DFT results

Cd3 In2 O8 Sn1 (space group Cm), +1.6% biaxial strain in the (010) plane, other dimensions held
functional: SevenNet-l3i5+D3(BJ) (machine-learned potential)
energy relative to the unstrained structure: 5.346 meV per atom
half-trace of the in-plane stress tensor (compression negative): 3.428 GPa

Mo1 Se3 Te1 W1 (space group P3m1), -0.8% biaxial strain in the (0001) plane
functional: rev-vdW-DF2
energy relative to the unstrained structure: 1.822 meV per atom
half-trace of the in-plane stress tensor (compression negative): -1.631 GPa

SiGe (space group P-3m1), -4.5% uniaxial strain along [0001]
functional: DFT (LDA)
energy relative to the unstrained structure: 25.24 meV per atom
uniaxial normal stress (compression negative): -8.787 GPa

ordered Sn0.5Si0.5O2 (space group Cmmm), +0.5% biaxial strain in the (010) plane
functional: rigid-ion Morse (force field)
energy relative to the unstrained structure: 1.065 meV per atom
half-trace of the in-plane stress tensor (compression negative): 3.356 GPa

ordered Hf0.25Zr0.75Se2 (space group P-3m1), +1.5% biaxial strain in the (0001) plane, other dimensions held
functional: MACE-MPA-0+D3(BJ) (machine-learned potential)
energy relative to the unstrained structure: 4.122 meV per atom
half-trace of the in-plane stress tensor (compression negative): 1.741 GPa

Hf1 Pt1 Se4 (space group C2/m), +3.6% biaxial strain in the (100) plane, other dimensions held
functional: PBE+D3(BJ)
energy relative to the unstrained structure: 20.84 meV per atom
half-trace of the in-plane stress tensor (compression negative): 4.011 GPa

rutile-type ZrO2 (space group P42/mnm), -1.2% biaxial strain in the (100) plane
functional: DFT-PBE
energy relative to the unstrained structure: 3.549 meV per atom
half-trace of the in-plane stress tensor (compression negative): -3.441 GPa

Lu1 O3 Y1 (space group P3m1), -1% biaxial strain in the (0001) plane
functional: DFT-PBEsol
energy relative to the unstrained structure: 2.689 meV per atom
half-trace of the in-plane stress tensor (compression negative): -3.267 GPa